Formula & Case & Functional & Remark & Transition-state energy (relative to the separated reactants) [eV] \\
\hline
amorphous SiO$_2$ with 4.1 OH/nm² & reaction O-H* + GeH4 → O-GeH3* + H2, 1.45 nm² supercell & r2SCAN+rVV10 & this method missed its lab check on barriers; one patch of a glass that a learned potential made; the slab has a lower form & 1.39 \\